Simulation summary

We ran hybrid DFT (HSE06) on Na2PdCl4 [P21/c] and found that its calculated lowest direct bandgap is 3.07 eV.